Relaxed structures from a DFT study of N on As's site at the B core of the 30° Shockley partial in BAs (F-43m)

They can include metastable forms and reference structures, such as a clean host or a free molecule. Learned potentials proposed many of the starting structures, and made any amorphous part.

The defect in the dipole's cell (As287B288N), relaxed in r2SCAN:
576
Lattice="18.0959 -16.6167 0.8433 17.1672 16.6167 -0.6945 0 0 13.5337" pbc="T T T"
As 10.553 7.956 -0.267
B 12.527 8.644 -0.172
B 24.258 8.633 -0.212
As 12.542 10.732 -0.155
B 14.581 3.107 -0.054
As 14.528 5.179 -0.111
As 20.398 5.176 -0.085
B 16.485 5.866 -0.087
B 22.335 5.875 -0.13
As 16.465 7.938 -0.103
As 22.317 7.936 -0.143
B 18.421 8.624 -0.097
As 18.425 10.695 -0.077
B 14.522 11.402 -0.089
B 20.378 11.381 -0.096
As 18.511 2.412 -0.013
B 20.447 3.109 -0.037
As 14.568 13.477 -0.026
As 20.403 13.453 -0.044
B 16.545 14.169 0.001
As 16.665 -0.353 0.092
B 12.802 0.333 0.078
B 18.595 0.34 0.074
B 26.088 3.258 0.057
B 22.656 -2.403 0.232
As 10.908 -0.387 0.151
B 10.941 -2.472 0.254
As 24.711 -5.848 0.381
B 9.053 -5.304 0.398
As 9.054 -3.284 0.395
As 26.689 -3.007 0.425
As 7.091 -5.94 0.497
B 26.682 -5.122 0.473
B 5.177 -2.476 0.606
As 5.227 -0.373 0.738
B 28.704 -2.373 0.774
B 3.344 0.351 0.821
As 34.77 -0.353 0.96
B 32.851 0.351 1
As 3.543 2.435 0.998
As 28.848 -0.298 1.147
B 5.55 3.112 1.077
As 5.593 5.192 1.153
B 29.106 3.181 1.262
As 29.133 5.227 1.309
B 7.579 5.857 1.318
B 9.566 8.665 1.39
As 9.65 2.366 1.498
As 27.193 2.503 1.509
As 11.565 5.173 1.496
B 25.229 5.926 1.475
As 13.516 7.95 1.539
As 25.234 7.97 1.458
B 11.61 3.093 1.566
B 23.32 3.139 1.635
As 17.47 5.174 1.616
As 23.306 5.2 1.559
B 13.53 5.87 1.559
B 19.417 5.864 1.607
As 19.396 7.932 1.592
B 15.483 8.631 1.584
B 21.343 8.62 1.562
As 15.494 10.707 1.605
As 21.342 10.682 1.577
B 17.458 11.393 1.624
As 8.095 -0.564 1.745
B 21.523 0.348 1.748
As 15.577 2.413 1.666
As 21.411 2.419 1.67
B 17.522 3.104 1.667
As 17.498 13.467 1.682
B 19.457 14.161 1.674
As 15.749 -14.176 1.81
B 17.723 -13.476 1.818
As 13.75 -0.362 1.805
As 19.595 -0.351 1.773
As 25.382 -0.298 1.773
B 9.906 0.313 1.809
B 15.68 0.341 1.775
As 17.786 -11.405 1.891
B 13.907 -10.705 1.942
B 19.752 -10.715 1.914
As 19.774 -8.639 1.944
B 15.861 -7.949 1.938
As 15.849 -5.881 1.93
B 17.795 -5.187 1.921
As 11.915 -3.146 1.948
As 17.752 -3.116 1.875
B 13.84 -2.434 1.886
B 19.696 -2.422 1.875
As 13.915 -8.642 1.967
B 21.74 -7.95 1.989
As 21.736 -5.871 1.975
B 11.946 -5.215 1.986
B 23.699 -5.172 2.039
As 23.665 -3.093 1.972
B 25.619 -2.359 2.031
As 25.694 -8.658 2.139
B 10.022 -7.984 2.073
As 10.016 -5.934 2.082
B 8.071 -2.571 2.077
As 27.677 -5.85 2.208
B 6.118 -5.256 2.214
As 6.13 -3.203 2.249
B 27.157 0.55 2.183
B 29.664 -5.19 2.374
As 29.707 -3.112 2.445
B 6.348 0.316 2.407
B 31.711 -2.441 2.52
As 2.384 -0.361 2.495
B 0.465 0.349 2.538
As 31.905 -0.356 2.681
B 30.026 0.346 2.759
As 6.554 2.386 2.763
As 30.078 2.449 2.894
B 28.168 5.921 3.026
B 8.578 3.03 3.092
As 8.578 5.14 3.056
As 26.206 5.292 3.14
As 10.553 7.955 3.118
B 26.186 3.289 3.162
B 10.554 5.856 3.152
As 22.318 7.939 3.245
B 12.528 8.64 3.217
B 24.261 8.631 3.181
As 12.544 10.725 3.237
As 12.623 2.403 3.308
As 24.315 2.453 3.302
B 14.577 3.104 3.335
As 14.526 5.178 3.274
As 20.398 5.177 3.303
B 16.484 5.865 3.299
B 22.335 5.878 3.263
As 16.465 7.938 3.281
B 18.422 8.624 3.288
As 18.429 10.696 3.306
B 14.521 11.4 3.3
B 20.384 11.383 3.288
As 20.417 13.456 3.337
B 24.357 0.363 3.415
As 18.51 2.413 3.376
B 20.441 3.109 3.36
As 14.567 13.475 3.367
B 16.541 14.166 3.391
As 18.688 -14.177 3.502
B 14.842 -13.467 3.547
B 20.669 -13.478 3.535
As 16.681 -0.352 3.474
As 22.472 -0.339 3.476
B 12.744 0.333 3.483
B 18.613 0.342 3.458
As 14.876 -11.399 3.612
As 20.728 -11.405 3.607
B 16.826 -10.709 3.597
As 16.839 -8.638 3.625
B 18.794 -7.948 3.632
As 18.783 -5.876 3.623
B 14.869 -5.191 3.623
B 20.737 -5.186 3.647
As 14.828 -3.123 3.58
As 20.694 -3.114 3.594
B 10.928 -2.46 3.642
B 16.763 -2.424 3.555
B 22.641 -2.409 3.619
As 10.811 -0.394 3.556
B 22.706 -10.723 3.674
As 11.003 -8.652 3.739
As 22.73 -8.639 3.698
B 12.944 -7.953 3.672
As 12.931 -5.892 3.667
B 24.705 -7.95 3.796
As 24.712 -5.853 3.764
B 9.028 -5.24 3.789
As 9.016 -3.173 3.788
As 26.703 -3.03 3.803
As 7.088 -5.931 3.885
B 26.689 -5.135 3.854
B 5.207 -2.482 3.988
B 27.23 0.559 4.003
B 28.739 -2.391 4.13
As 5.343 -0.393 4.096
B 3.415 0.341 4.175
As 34.753 -0.356 4.369
As 28.995 -0.319 4.405
B 32.832 0.35 4.414
As 3.555 2.429 4.371
B 5.555 3.106 4.448
As 5.596 5.189 4.531
B 29.138 3.192 4.613
As 27.22 2.509 4.708
As 29.147 5.236 4.682
B 7.581 5.856 4.7
B 9.565 8.666 4.776
As 9.623 2.356 4.888
As 11.559 5.168 4.882
As 23.32 5.195 4.946
B 13.527 5.865 4.945
B 25.247 5.92 4.865
As 13.515 7.945 4.925
As 25.24 7.963 4.857
As 25.529 -0.28 5.032
B 11.597 3.084 4.952
B 23.352 3.13 5.001
As 17.473 5.175 5.002
B 19.42 5.863 4.996
As 19.397 7.93 4.978
B 15.484 8.628 4.968
B 21.343 8.617 4.951
As 15.497 10.703 4.989
As 21.339 10.678 4.965
B 17.461 11.391 5.007
B 15.692 0.342 5.147
As 15.583 2.413 5.051
As 21.432 2.42 5.057
B 17.528 3.105 5.057
As 17.505 13.464 5.063
B 19.465 14.16 5.053
As 15.788 -14.175 5.218
B 17.745 -13.474 5.215
As 13.768 -0.36 5.171
As 19.592 -0.35 5.176
B 9.798 0.3 5.247
B 21.517 0.348 5.157
As 17.794 -11.402 5.279
B 13.918 -10.696 5.323
B 19.756 -10.71 5.301
As 19.778 -8.635 5.329
B 15.866 -7.944 5.323
As 15.851 -5.877 5.316
B 17.796 -5.185 5.307
As 11.919 -3.145 5.325
As 17.752 -3.114 5.262
B 13.844 -2.433 5.264
B 19.695 -2.421 5.264
As 13.921 -8.636 5.351
B 10.024 -7.982 5.447
B 21.744 -7.946 5.374
As 10.019 -5.935 5.447
As 21.741 -5.866 5.358
B 11.949 -5.212 5.365
B 23.707 -5.164 5.419
As 23.682 -3.08 5.35
B 25.648 -2.345 5.393
As 25.694 -8.659 5.522
B 8.044 -2.565 5.546
As 27.675 -5.849 5.596
B 6.115 -5.267 5.608
As 6.118 -3.215 5.652
B 29.659 -5.184 5.763
As 29.696 -3.1 5.839
B 6.234 0.334 5.849
B 31.695 -2.433 5.91
As 8.035 -0.56 5.909
As 2.418 -0.362 5.855
B 0.502 0.349 5.903
As 31.817 -0.342 6.094
B 29.872 0.385 6.177
As 6.527 2.398 6.158
As 30.05 2.466 6.275
As 8.572 5.143 6.443
B 28.178 5.91 6.406
B 8.566 3.036 6.48
B 26.272 3.132 6.48
As 26.247 5.2 6.506
B 10.552 5.857 6.537
As 10.552 7.956 6.502
B 22.348 5.868 6.649
As 22.324 7.929 6.631
B 12.528 8.642 6.6
B 24.267 8.617 6.572
As 12.544 10.728 6.62
As 12.631 2.404 6.688
As 24.365 2.441 6.672
B 14.58 3.107 6.716
As 14.528 5.179 6.658
As 20.408 5.174 6.689
B 16.485 5.866 6.683
As 16.465 7.938 6.666
B 18.421 8.624 6.672
As 18.425 10.695 6.692
B 14.524 11.4 6.68
B 20.378 11.381 6.673
As 14.572 13.474 6.744
As 20.403 13.452 6.725
As 22.571 -0.335 6.838
B 12.801 0.333 6.846
B 18.602 0.341 6.848
B 24.527 0.381 6.768
As 18.525 2.412 6.766
B 20.469 3.107 6.75
B 16.549 14.167 6.769
As 18.713 -14.177 6.888
B 14.837 -13.471 6.931
B 20.685 -13.479 6.917
B 16.761 -2.423 6.941
As 10.907 -0.387 6.919
As 16.669 -0.351 6.862
As 14.875 -11.4 6.997
As 20.734 -11.405 6.99
B 16.827 -10.708 6.981
As 16.842 -8.636 7.009
B 18.796 -7.945 7.016
As 18.787 -5.872 7.006
B 14.866 -5.19 7.008
B 20.744 -5.18 7.03
As 14.825 -3.121 6.965
As 20.706 -3.106 6.975
B 10.941 -2.473 7.022
B 22.661 -2.404 6.999
B 22.711 -10.725 7.057
As 11.001 -8.652 7.122
As 22.733 -8.639 7.081
B 12.943 -7.954 7.056
As 12.927 -5.891 7.051
As 24.711 -5.849 7.149
B 24.706 -7.948 7.18
B 9.053 -5.305 7.167
B 26.683 -5.123 7.24
As 9.054 -3.284 7.162
As 26.691 -3.01 7.192
As 7.096 -5.95 7.273
B 5.177 -2.476 7.374
B 28.712 -2.366 7.527
As 5.227 -0.373 7.506
B 3.344 0.351 7.589
As 34.782 -0.356 7.725
B 32.87 0.352 7.766
As 3.543 2.435 7.767
B 5.55 3.113 7.845
As 28.874 -0.289 7.898
As 5.593 5.193 7.921
B 29.14 3.183 8.004
As 29.147 5.232 8.072
B 7.579 5.859 8.086
As 27.21 2.546 8.179
B 25.281 5.854 8.247
As 25.257 7.924 8.237
B 9.565 8.67 8.159
As 9.648 2.366 8.265
B 11.608 3.093 8.333
As 11.564 5.173 8.264
As 23.342 5.179 8.328
B 13.529 5.87 8.328
As 13.516 7.949 8.309
B 21.346 8.617 8.33
As 21.343 10.68 8.345
As 15.58 2.413 8.434
As 21.483 2.417 8.446
B 17.527 3.104 8.437
B 23.433 3.12 8.404
As 17.474 5.174 8.384
B 19.422 5.863 8.376
As 19.398 7.93 8.36
B 15.483 8.632 8.352
As 15.494 10.707 8.374
B 17.458 11.394 8.392
B 19.457 14.161 8.443
As 8.095 -0.565 8.513
As 19.616 -0.346 8.542
B 15.681 0.341 8.543
B 21.556 0.348 8.521
As 17.498 13.468 8.451
As 15.797 -14.175 8.595
B 17.752 -13.475 8.594
As 17.758 -3.112 8.643
B 19.704 -2.418 8.644
As 13.75 -0.361 8.572
As 25.431 -0.277 8.552
B 9.905 0.313 8.576
As 17.795 -11.403 8.663
B 13.917 -10.697 8.709
B 19.758 -10.711 8.684
As 13.922 -8.636 8.734
As 19.778 -8.636 8.712
B 15.866 -7.944 8.706
As 15.853 -5.876 8.698
As 21.74 -5.866 8.742
B 17.799 -5.183 8.689
As 11.915 -3.146 8.716
As 23.676 -3.082 8.739
B 13.84 -2.434 8.653
B 10.026 -7.985 8.842
B 21.743 -7.946 8.757
As 10.016 -5.936 8.849
B 11.947 -5.214 8.755
B 23.704 -5.164 8.806
B 8.07 -2.571 8.845
B 25.632 -2.343 8.796
As 25.694 -8.655 8.907
B 27.207 0.624 8.872
As 27.676 -5.841 8.979
B 6.12 -5.259 8.983
As 6.131 -3.205 9.017
B 29.661 -5.176 9.144
As 29.699 -3.09 9.214
B 6.347 0.316 9.175
B 31.712 -2.437 9.286
As 2.385 -0.361 9.264
B 0.467 0.35 9.308
As 31.922 -0.357 9.443
B 30.058 0.353 9.504
As 6.554 2.386 9.531
As 30.087 2.447 9.641
As 8.578 5.141 9.823
B 28.174 5.931 9.79
B 8.577 3.031 9.859
As 26.264 5.205 9.945
B 10.554 5.858 9.919
As 10.552 7.958 9.885
B 24.27 8.617 9.941
As 14.526 5.178 10.04
B 22.35 5.869 10.021
As 16.465 7.938 10.048
As 22.325 7.931 10.008
B 12.526 8.645 9.984
As 12.54 10.734 10.004
As 12.621 2.403 10.074
As 18.526 2.412 10.138
As 24.446 2.446 10.114
B 14.576 3.104 10.1
B 20.466 3.105 10.116
B 26.473 3.146 10.059
As 20.409 5.174 10.066
B 16.483 5.865 10.064
B 18.421 8.625 10.053
As 18.428 10.697 10.073
B 14.519 11.404 10.068
B 20.383 11.384 10.053
As 14.562 13.479 10.135
As 20.417 13.457 10.104
As 16.686 -0.351 10.239
As 22.513 -0.332 10.249
B 12.743 0.333 10.25
B 18.62 0.342 10.221
B 24.409 0.371 10.212
B 16.538 14.169 10.16
As 18.696 -14.176 10.28
B 14.848 -13.467 10.308
B 20.674 -13.477 10.309
As 14.83 -3.123 10.347
B 16.765 -2.423 10.322
As 10.811 -0.394 10.323
As 14.874 -11.405 10.379
As 20.73 -11.403 10.377
B 16.824 -10.708 10.366
B 22.708 -10.72 10.443
As 16.839 -8.639 10.393
B 12.944 -7.954 10.439
B 18.794 -7.946 10.4
As 12.933 -5.893 10.434
As 18.785 -5.874 10.39
B 14.869 -5.191 10.39
B 20.741 -5.181 10.414
As 20.703 -3.108 10.361
B 10.927 -2.46 10.409
B 22.653 -2.399 10.389
As 11.008 -8.652 10.503
As 22.733 -8.635 10.466
As 24.714 -5.843 10.533
B 24.706 -7.944 10.564
As 7.092 -5.94 10.649
B 9.029 -5.242 10.555
B 26.687 -5.117 10.623
As 9.016 -3.174 10.555
As 26.696 -3.002 10.573
B 27.395 0.952 10.655
B 5.206 -2.48 10.754
B 28.707 -2.334 10.886
As 5.342 -0.392 10.864
B 3.414 0.342 10.944
N 27.439 2.457 11.027
As 34.748 -0.353 11.139
As 3.556 2.429 11.142
As 28.982 -0.244 11.153
B 32.826 0.352 11.184
B 5.556 3.107 11.218
B 28.831 3.045 11.276
As 5.598 5.19 11.298
As 29.079 5.157 11.434
B 7.582 5.858 11.467
B 9.565 8.67 11.542
As 11.559 5.168 11.648
B 25.252 5.903 11.618
As 25.244 7.953 11.618
As 9.623 2.356 11.655
B 11.596 3.084 11.718
As 23.323 5.191 11.71
B 13.527 5.866 11.71
As 13.515 7.946 11.69
As 19.396 7.93 11.74
B 15.483 8.629 11.734
B 21.343 8.616 11.71
As 21.339 10.678 11.728
As 25.598 -0.176 11.845
As 15.582 2.413 11.812
As 21.444 2.418 11.816
B 17.526 3.104 11.814
B 23.374 3.13 11.752
As 17.473 5.174 11.764
B 19.42 5.863 11.754
As 15.496 10.705 11.755
B 17.46 11.392 11.773
As 17.503 13.466 11.83
B 19.463 14.161 11.82
As 13.767 -0.361 11.936
As 19.594 -0.35 11.938
B 15.691 0.341 11.91
B 21.521 0.347 11.916
As 15.767 -14.173 11.987
B 17.733 -13.474 11.989
As 17.789 -11.403 12.048
As 17.751 -3.118 12.027
B 13.843 -2.434 12.03
B 19.695 -2.422 12.029
B 9.799 0.301 12.013
B 13.875 -10.749 12.087
B 19.754 -10.709 12.069
As 13.899 -8.667 12.115
As 19.778 -8.633 12.096
B 15.851 -7.962 12.089
B 21.745 -7.941 12.141
As 15.843 -5.888 12.082
As 21.746 -5.858 12.125
B 11.948 -5.214 12.131
B 17.792 -5.191 12.073
As 11.919 -3.146 12.091
As 23.699 -3.053 12.12
B 10.025 -7.985 12.21
As 10.018 -5.937 12.213
B 23.714 -5.147 12.188
B 25.668 -2.281 12.166
As 25.695 -8.656 12.289
B 8.044 -2.565 12.311
As 27.672 -5.841 12.361
B 6.114 -5.264 12.367
As 6.117 -3.213 12.415
B 29.651 -5.165 12.523
As 29.68 -3.071 12.596
As 2.414 -0.361 12.624
B 6.234 0.334 12.615
B 31.685 -2.425 12.676
As 8.036 -0.56 12.676
B 0.496 0.35 12.672
As 31.798 -0.336 12.863
As 6.529 2.398 12.925
B 29.844 0.382 12.952
As 29.909 2.453 13.001
B 8.568 3.036 13.247
As 8.573 5.143 13.209
B 28.173 5.897 13.17
As 26.234 5.236 13.282
B 10.553 5.857 13.302
B 24.496 0.376 13.535
As 12.631 2.404 13.453
As 24.292 2.434 13.466
As 22.547 -0.334 13.608
As 18.704 -14.176 13.656
B 14.747 -13.479 13.674
B 20.68 -13.479 13.686
B 16.81 -10.717 13.746
As 14.822 -3.124 13.73
As 20.702 -3.108 13.741
B 16.758 -2.426 13.706
As 14.849 -11.414 13.759
As 20.733 -11.405 13.756
B 22.71 -10.725 13.823
As 16.832 -8.645 13.775
As 22.733 -8.639 13.847
B 12.937 -7.963 13.821
B 18.79 -7.95 13.782
As 12.924 -5.897 13.816
As 18.783 -5.876 13.772
B 14.863 -5.195 13.773
B 20.741 -5.182 13.796
As 10.996 -8.66 13.886
B 24.706 -7.947 13.946
